Calculated properties

compound  symmetry  measured  method  remark  formation energy from the elements [eV per atom]
cubic NbRuTaW  F-43m  -  PET-OMAD-S (machine-learned potential)  -  -0.10
cubic Mg₂NSc₆  Fm-3m  -  DFT-r2SCAN  -  -0.50
orthorhombic BaN₆ (barium azide)  Fddd  BaN6 (P21/m): formation enthalpy -22.2 kJ/mol (298 K)  optB88-vdW  doubtful: it includes the strain energy of another functional's geometry  -0.30
trigonal SSe₂TeZr₂  P3m1  -  PET-MAD-S 1.6 (machine-learned potential)  doubtful: it includes the strain energy of another functional's geometry  -1.51